First-principles data

At the r2SCAN+rVV10 level, the reaction MoCl5 → MoCl4* + Cl* on non-crystalline SiO2 with 4.1 surface OH groups per square nanometer (1.45 nm² supercell) (remark: one patch of a glass that a learned potential made; the slab has a lower form) shows a Bader charge of the reacting Si atom at the transition state of 3.25 e, a Bader charge of the reacting O atom at the transition state of -1.50 e, a Bader charge of the reacting Mo atom at the transition state of 2.14 e and a Bader charge of the reacting Cl atom at the transition state of -0.57 e.
According to r2SCAN+rVV10, the etch step (*N)2(*NH)SiH + HCl(g) → (*N)2(*NH)SiCl + H2(g) (HCl replacing H) on β-Si3N4(0001) slab capped with 6.0 NH2/nm² and 6.0 NH/nm² (1.50 nm² surface cell) (remark: charges from the smooth valence density) has a Bader charge of the reacting Si atom at the transition state of 3.02 e and a Bader charge of the reacting Cl atom at the transition state of -0.74 e.